DFT-PBEsol run on HfN2Zr in C2/m, uniaxially strained by -3.6% along [010] finished: DOS within ~0.2 eV of EF = 0.302 states/eV per atom
MACE-MPA-0 (machine-learned potential) run on AsGa3InN3 in Amm2 (remark: without LO-TO splitting) finished: highest-frequency Γ mode without LO–TO splitting = 500 cm-1